Computed values

| Formula | Space group | System | Functional | Remark | Result |
|---|---|---|---|---|---|
| gaseous Mo(cod)(CO)4⁻ | - | doublet, anion of: tetracarbonyl(1,5-cyclooctadiene)molybdenum | ωB97X-D3(BJ) | - | min. Hirshfeld spin pop., single carbonyl ligand -0.02; highest Hirshfeld spin population on one carbonyl ligand 0.52 |
| Ge-Si bond breaking by F⁻(aq) in SiGe modeled as a Ge(SiH<sub>3</sub>)(OH)<sub>2</sub>-SiH<sub>3</sub> cluster | - | plus 2 explicit H2O, etchant conc. 1 M, proceeding associatively | LC-ωPBE-D3(BJ)/SMD//B3LYP-D4 | this method missed its lab check; the change with temperature is unreliable; ωB97M-V's barriers for Ge and SiGe are far above those from measured etch rates | log10 of the per-bond transition state theory rate in s⁻¹ at 80 °C in 1 M etchant -7.2 |
| ZrAl | Cmcm | interstitial Zr, having pushed one Al off its site | RPBE + defect scattering theory | not checked against measurements; less reliable, as a host atom has left its site; may depend on the cell's size; another form may be the real one | average residual resistivity per at.% over crystal directions, dilute limit 60.2 μΩ cm per at.% |
| single Zn atom inserted into an amorphous SiCN:H network with 39 at.% H | - | averaged over the lowest-energy site in each cell | DFT (r2SCAN) | not checked against measurements; the glass is a bond-switching model | (2+/0) thermodynamic transition level above the valence band edge 0.76 eV |
| initially bare m-ZrO<sub>2</sub>(-111) at an oxygen replacement density of 0.8 nm⁻², with 2 Br taking the place of each O | - | 1.33 nm² supercell | r2SCAN+rVV10 | - | back bonds broken per computational cell 0.0 |
| gaseous SiMeBr2 | - | name: dibromo(methyl)silicon | r2SCAN-D4//ωB97X-D3(BJ) | not checked against measurements | vertical IE 8.26 eV; adiabatic ionisation potential (AIP) 7.24 eV; vertical electron affinity (VEA) 1.28 eV; adiabatic electron affinity 2.18 eV; vertical electron detachment energy of the anion 2.88 eV |
| one Zr atom on free-standing monolayer h-BN with a single N vacancy | - | - | HSE06+rVV10 on r2SCAN+rVV10 geometries | the same calculation in r2SCAN+rVV10 missed its lab check; a lower state that displaces an atom of the sheet isn't counted | adsorption energy at the most stable site, relative to the isolated atom (positive = bound) 3.99 eV; energy relative to an adatom on the pristine sheet at its deepest site -2.88 eV |
| the reaction Ta(CH3)3Cl* + AlH3Cl* → TaH(CH3)3Cl* + AlH2Cl* on Al-terminated Al3Ta(110) | - | - | harmonic transition-state theory on optB88-vdW//rev-vdW-DF2 | the same calculation in rev-vdW-DF2 missed its lab check on barriers | log10 of the forward rate constant in site⁻¹ s⁻¹ at 200 °C and unit coverages 7.3; log10 of the forward rate constant in site⁻¹ s⁻¹ at 300 °C and unit coverages 8.4; log10 of the forward rate constant in site⁻¹ s⁻¹ at 400 °C and unit coverages 9.2; log10(k<sub>rev</sub>/s⁻¹) at 300 °C, per site at unit coverages 8.0 |
| the reaction SiF3CH3* → CH3* + SiF3* on Si-terminated hexagonal MoSi2(10-11) | - | - | harmonic transition-state theory on r2SCAN+rVV10//rev-vdW-DF2 | the same calculation in rev-vdW-DF2 missed its lab check on barriers | log₁₀ of the forward rate constant k<sub>f</sub> (s⁻¹) at 200 °C -9.6; log₁₀ of the forward rate constant k<sub>f</sub> (s⁻¹) at 300 °C -5.9; log₁₀ of the forward rate constant k<sub>f</sub> (s⁻¹) at 400 °C -3.3; log10(k<sub>rev</sub>/s⁻¹) at 300 °C, per site at unit coverages -8.6; base-10 logarithm of the reactive sticking coefficient at 300 °C -18.7 |
| 4H-LaLuO<sub>3</sub> | - | sp. gr. P31c, zero applied stress | r2SCAN+rVV10 | not checked against measurements; the 4H hexagonal cell is probably only metastable; the 4H hexagonal cell's phonons weren't tested | smallest unit-cell parameter 5.872 Å; median of the lattice constants a, b and c 5.872 Å; longest lattice parameter 10.359 Å; unit-cell volume per formula unit (V/Z) 77.34 Å^3; largest displacement magnitude u<sub>max</sub> from ideal positions 1.07 Å |
| reaction MoH2Cp2* → MoH2(Cp)* + (Cp)* on Mo(110) precovered with 6.8 O per nm² | - | supercell area of 1.75 nm² | optB88-vdW//rev-vdW-DF2 | the same calculation in rev-vdW-DF2 missed its lab check on clean surfaces' barriers; the clean surface was searched harder than the layer; the clean surface's value is doubtful | transition-state destabilisation relative to the clean surface, both energies referenced to the gas (positive = less stable) 1.37 eV |
| Co_i (intralayer) in free-standing monolayer 2H-WSe<sub>2</sub> | - | - | r2SCAN+rVV10 | the same atoms are lower as another defect; not checked against measurements | binding energy of the free neutral atom to the sheet (positive if bound) 1.58 eV |
| AlH(CH<sub>3</sub>)Cl* → AlHCl* + CH<sub>3</sub>* on Al/Co-terminated CoAl(110) | - | - | RPBE//rev-vdW-DF2 | this method puts whole depositions too far uphill | reaction energy for separately adsorbed reactants and products -0.12 eV |
| amorphous InGaZnO4 (cooled at 270 K/ps) | - | In atom (bonded to 6 O at 2.16 to 2.23 Å), defect-free, quenched sample 1 | DFT (r2SCAN) | such values missed their lab check, which had only other elements; a learned potential made the glass | ¹¹⁵In NQCC (C_Q) 157 MHz; η<sub>Q</sub> 0.08 |
| gaseous Ta(OMe)4⁻ | - | singlet, anion of: tetramethoxotantalum | ωB97X-D3(BJ) | - | E<sub>ZPE</sub> 4.503 eV |
| gas-phase reaction CF3Cl → CF2Cl + F | - | - | ωB97M(2)//PBE0-D3(BJ) | - | bond dissociation energy at 298 K (as an enthalpy) 510.4 kJ mol⁻¹ |
| AlSb | F-43m | interstitial H, charge -1, no free-carrier scattering, 1e20 defects/cm³, 300 K, relaxation-time approximation | PBEsol (partly with r2SCAN force constants) + T-matrix and Boltzmann transport | the same calculation in r2SCAN missed its lab check on dopants that give free carriers; the defect's scattering is probably a little low | phonon frequency at 50% thermal conductivity accumulation 1.0 THz; cutoff phonon mean free path for 50% accumulation of κ<sub>lat</sub> 680 nm |
| Rh(PF3)2 adsorbed on Al/Rh-terminated RhAl(110) | - | - | RPBE//rev-vdW-DF2 | the same calculation in rev-vdW-DF2 missed its lab check | ΔE<sub>form</sub> (ref. Rh(s), HF(g), PH<sub>3</sub>(g), H<sub>2</sub>(g)) -3.72 eV |
| gas-phase ion-pair formation e⁻ + CuCp(NH3) → Cu(NH3)⁺ + Cp⁻ + e⁻ | - | - | r2SCAN-D4//ωB97X-D3(BJ) | not checked against measurements | thermochemical threshold at 0 K 7.55 eV |
| amorphous In-Zn mixed oxide with a molar In-to-Zn ratio of 2:1 | - | In atom (with a share of the trapped electrons; neighbours O at 2.20, 2.21, 2.27, 2.30 and 2.32 Å; nearest metal Zn at 2.91 Å; 2.67 Å from the defect) at interstitial H (charge -1; as a hydroxyl; nearest metals Zn at 2.3 Å, Zn at 2.5 Å, In at 2.7 Å, In at 2.9 Å and In at 2.9 Å) | LAK ΔSCF on r2SCAN geometries | not checked against measurements; a learned potential made the glass; it may ionize in a larger cell; metals trap two of the electrons, and in HSE06 such forms are almost never as stable as charge +1; includes a lasting rearrangement of the glass; without the cell's charged background, about 0.2 eV higher per unit of positive charge | In 3d binding energy relative to the average for indium in the defect-free film -0.76 eV |
| gas-phase dissociative ionization e⁻ + GeHMe → GeMe⁺ + H + 2 e⁻ | - | - | r2SCAN-D4//ωB97X-D3(BJ) | not checked against measurements | thermochemical threshold at 0 K 9.94 eV |
| CH<sub>2</sub>C adspecies on the Si-terminated (011) surface of IrSi (cell axes b < a < c) | - | - | rev-vdW-DF2 | - | total net Bader charge summed over the adsorbate atoms -0.67 e; adsorption-induced work function change at a coverage of one adsorbate per 1.57 nm² -0.21 eV; highest unscaled harmonic adsorbate frequency ω<sub>max</sub> 3027 cm^-1 |
| a-Si<sub>3</sub>N<sub>4</sub> with 4.3 NH<sub>2</sub> sites and 4.3 NH sites per nm² of surface | - | surface N atom (bonded to H and Si, and to Hf of the adsorbate; 0.8 Å below the adsorbate-free surface's top heavy atom) beside the adsorbed product of the step N-H* + Hf(NMe2)4 → N-Hf(NMe2)3* + HNMe2, θ = 0.86 nm⁻² | r2SCAN+rVV10 | one small patch, and a learned potential made the glass; the surface is metastable, as it has a lower form; the product may have lower forms | length of the N–H bond 1.02 Å; length of the N–Si bond 1.71 Å; N–Hf(ads) bond length 2.09 Å |
| gaseous Ta(NtBu)H2 | - | name: (tert-butylimido)dihydridotantalum | r2SCAN-D4//ωB97X-D3(BJ) | not checked against measurements | vertical IE 7.38 eV; adiabatic ionisation potential (AIP) 6.98 eV; vertical electron affinity (VEA) 0.65 eV |